Simulation summary

According to ωB97X-D3(BJ), the post-reaction complex of the ligand exchange Ti(CH3)I3 + Al(CH3)3 → Ti(CH3)2I2 + Al(CH3)2I in the gas phase (in the singlet electronic state) has an Al–I distance (bond formed in the reaction) of 2.63 angstrom and a Mayer bond order for the aluminum–iodine bond established in the course of the reaction of 0.60.